Si2Cl6 adsorbed on Ni-terminated δ-Ni2Si(100) (axes b < a < c) precovered with 13.4 Si per nm², 1.05 nm² cell | RPBE//rev-vdW-DF2 (remark: the same calculation in rev-vdW-DF2 missed its lab check on clean surfaces) | adsorption energy (negative if bound): 0.43 eV
SiHMe3 adsorbed on hydroxylated wurtzite ZnO(0001), with 5.6 bridging OH per nm², molecularly adsorbed at 0.92 per nm² | rev-vdW-DF2//r2SCAN+rVV10 (remark: not checked against measurements; the slab has an unscreened polarization field; at best metastable, as a reacted form is lower in r2SCAN+rVV10) | adsorption energy (negative if bound): -0.40 eV